Simulation summary

KHgBi intermetallic [P6₃/mmc, no. 194] / HSE / calculated density 6.55 g/cm^3 / E_hull (compound itself excluded from the hull) -58 meV per atom
potassium niobium fluoride KNbF₆ [Fm3̄m, no. 225] / r²SCAN / calculated density 2.17 g/cm^3 / E_hull (compound itself excluded from the hull) 14 meV per atom / cohesive energy per atom 4.96 eV atom⁻¹
YbOCl [P4/nmm, no. 129] / r²SCAN / calculated density 7.16 g/cm^3 / E_hull (compound itself excluded from the hull) 55 meV per atom / cohesive energy per atom 5.07 eV atom⁻¹
TiFe₂ intermetallic [Fd3̄m, no. 227], treated as non-magnetic / GGA-PBE / calculated density 7.22 g/cm^3 / cohesive energy per atom 5.26 eV atom⁻¹ / electronic density of states at the Fermi level N(E_F) 1.82 per eV per atom
rutile-type FeO₂ / r2SCAN+U / calculated density 4.81 g/cm^3
cesium palladium mercury antimonide Cs₄PdHgSb₂ [C2/m, no. 12] / r²SCAN / calculated density 5.29 g/cm^3 / E_hull (compound itself excluded from the hull) 11 meV per atom / cohesive energy per atom 2.09 eV atom⁻¹
Se₃I₂Br₂ [P1̄, no. 2] / r2SCAN+rVV10 / calculated density 4.43 g/cm^3 / E_hull (compound itself excluded from the hull) 42 meV per atom / cohesive energy per atom 2.01 eV atom⁻¹
NaTl-type NaIn / r²SCAN / calculated density 4.66 g/cm^3 / cohesive energy per atom 1.99 eV atom⁻¹ / electronic density of states at the Fermi level N(E_F) 0.14 per eV per atom; vs experimental value: density 4.7 g/cm³ (B32)